Bi$_3$SbS$_2$Te$_3$Se (Cm)
functional: r²SCAN+rVV10
excess enthalpy over a mechanical mixture of Cm Bi$_3$SbS$_2$Te$_4$ and Cm Bi$_3$SbS$_2$Se$_4$: 7.988 meV per atom